[r2SCAN meta-GGA] Nb₂W₅ (space group C2/m): density of electronic states g(E) within roughly 0.2 eV on either side of the Fermi level = 0.400 states/eV per atom
[DFT (PBE)] beta-molybdenum diboride (112̄0), 4.5-Å-thick slab: density of electronic states g(E) within roughly 0.2 eV on either side of the Fermi level = 0.345 states/eV per atom
[DFT-LDA] MnP-type nickel germanide (001), 11.7-Å-thick slab: density of electronic states g(E) within roughly 0.2 eV on either side of the Fermi level = 0.506 states/eV per atom
[DFT-LDA] TiNb₂CN₂ (101̄0) (space group P3̄m1), 5.4-Å-thick slab: density of electronic states g(E) within roughly 0.2 eV on either side of the Fermi level = 0.535 states/eV per atom
[r2SCAN meta-GGA] Ta3CN2 (space group Amm2), (010) surface, 13.5 Å film: density of electronic states g(E) within roughly 0.2 eV on either side of the Fermi level = 0.344 states/eV per atom
[DFT (PBEsol)] Ti₂OS₂ (112̄0) (space group P6̄m2), 8.4-Å-thick slab: density of electronic states g(E) within roughly 0.2 eV on either side of the Fermi level = 0.367 states/eV per atom
[r2SCAN meta-GGA] TiIrO₄, (100) slab, ~10 Å thick ({110} of the parent tetragonal lattice): density of electronic states g(E) within roughly 0.2 eV on either side of the Fermi level = 0.529 states/eV per atom
[r2SCAN meta-GGA] TiGeSi (001) (space group C2/c), 6.5-Å-thick slab: density of electronic states g(E) within roughly 0.2 eV on either side of the Fermi level = 0.869 states/eV per atom
[DFT (PBEsol)] VTaO₄ (010) (space group Cmmm), 10.0-Å-thick slab: density of electronic states g(E) within roughly 0.2 eV on either side of the Fermi level = 0.538 states/eV per atom, spin polarization near EF = 88.80 %, largest atomic spin magnetic moment = 1.335 Bohr magnetons
[DFT (PBEsol)] Ta₂W₂Mo₃ (110) (space group C2/m), 4.4-Å-thick slab: density of electronic states g(E) within roughly 0.2 eV on either side of the Fermi level = 0.983 states/eV per atom
[DFT (PBE)] rhombohedral antimony (112̄0), 19.5-Å-thick slab (remark: doubtful): density of electronic states g(E) within roughly 0.2 eV on either side of the Fermi level = 0.202 states/eV per atom
[DFT (PBE)] W₆Mo (space group R3̄): density of electronic states g(E) within roughly 0.2 eV on either side of the Fermi level = 0.456 states/eV per atom
[DFT (PBEsol)] MnAu₂ (space group I4/mmm): density of electronic states g(E) within roughly 0.2 eV on either side of the Fermi level = 0.312 states/eV per atom, Fermi-surface average of vF = 8.133 10⁵ m/s, spin polarization near EF = -0.35 %, largest atomic spin magnetic moment = 3.811 Bohr magnetons; vs observed: ordered moment = 3.04 μB (tetragonal, for Mn, 290 K)
[r2SCAN meta-GGA] PdPt (space group P4/nmm): density of electronic states g(E) within roughly 0.2 eV on either side of the Fermi level = 1.770 states/eV per atom
[DFT (PBEsol)] LiAg, (110) slab, ~11 Å thick: density of electronic states g(E) within roughly 0.2 eV on either side of the Fermi level = 0.309 states/eV per atom
[r2SCAN meta-GGA] Cu₃Al (100) (space group Pmmn), 8.3-Å-thick slab: density of electronic states g(E) within roughly 0.2 eV on either side of the Fermi level = 0.358 states/eV per atom